At the LAK on r2SCAN geometries level, an O atom (bonded to 3 In at 2.07 to 2.14 Å) in amorphous In-Ga mixed oxide with a molar In-to-Ga ratio of 2:1 (defect-free, quenched sample 5) (remark: such values missed their lab check; a learned potential made the glass) shows a quadrupole coupling C_Q of ¹⁷O of 5.06 MHz.
At the HSE06 ΔSCF on r2SCAN+rVV10 geometries level, an F atom (bonded to Ta, and to Hf of the surface; F-Ta 2.19 Å, F-surface Hf 2.10 Å) of intact adsorbed TaF5 on hydroxylated (-111) surface of monoclinic HfO2 with 2.3 terminal and 2.3 bridging OH groups per nm² (coverage 0.76 per nm²) (remark: its lab check passed, but had no case like this; partly dissociated, with a bond stretched by over 18%; a bond of the surface opens) shows a core-level F 1s binding energy (from the vacuum level of the adsorbate-free surface, calibrated to one measured line) of 690.06 eV.
At the PBEsol level, zinc blende ZnO with Al on 12.5% of the cation sites and compensating vacancies on 6.25% of the cation sites (stress-free, one quasi-random Zn39Al6O48 cell) (remark: not checked against measurements) shows an energy relative to the wurtzite phase of 19.6 meV per formula unit.
According to r2SCAN, dissolved Li in HfB2 (space group P6/mmm) (rich limits set by the pure elements or spontaneous vacancies, ignoring other compounds) (remark: not checked against measurements; may not be converged with the cell's size; this route is in doubt) has an equilibrium activation energy of diffusion as an interstitial, from its most stable site (Hf-rich) of 4.95 eV and an equilibrium activation energy of diffusion as an interstitial, from its most stable site (B-rich) of 8.16 eV.
At the binary-encounter-Bethe (BEB) theory on G0W0 levels//ωB97X-D3(BJ) level, gaseous HfClBr2 (name: dibromochlorohafnium) (remark: not checked against measurements) shows an electron-impact ionization rate coefficient (Maxwellian electrons, kT = 2 eV) of 6.1e-16 m³/s, an electron-impact ionization rate coefficient (Maxwellian electrons, kT = 3 eV) of 4.6e-15 m³/s, an electron-impact ionization rate coefficient (Maxwellian electrons, kT = 5 eV) of 2.8e-14 m³/s and an electron-impact ionization rate coefficient (Maxwellian electrons, kT = 10 eV) of 1.3e-13 m³/s.
At the r2SCAN level, an O vacancy in the interfacial region between HfO2 and the Ga-terminated GaAs(001) substrate (3.5 Å into the amorphous HfO2 from interface 2, the lower cation-terminated (001) face of GaAs against HfO2, at a site bonded to 2 Hf, Fermi level at the VBM of GaAs, against O2 molecules) (remark: one site in one model; not checked against measurements) shows a formation energy (charge +1) of 4.72 eV.
At the DD-r2SCAN level, a nearest-neighbor v_C–Si_C pair in 4H-SiC (on the hexagonal site of C and the quasi-cubic site of C, net spin 0 μB at charge 0 and 1 μB at charge -1) (remark: from an extrapolated curve; such barriers missed their lab check, and real ones can be far lower) shows a classical capture barrier from the configuration-coordinate curves (electron capture at charge 0) of 0.01 eV.
At the r2SCAN level, interstitial beryllium diffusion in Nb2N (space group P-31m) shows a Bader charge of Be (at the transition state) of 0.51 e, a magnetic moment of Be (at the transition state) of 0 μB, a relaxation volume (at the transition state) of 8.5 Å³ and a shortest Be-Nb distance (at the transition state) of 2.05 Å.